Simulation summary

Formula	Symmetry	Method	Result
CdZn4SSe4	R3m	Stillinger-Weber (force field)	bulk modulus B0 67 GPa
2H-SiGe	-	LDA	volume per atom 20.7 Å^3/atom
tetragonal Ca₄SbAs	P4/mmm	PET-OMat-S (machine-learned potential)	bulk modulus B0 36 GPa
trigonal InGaPSb	P3m1	GGA-PBEsol	volume per atom 27.0 Å^3/atom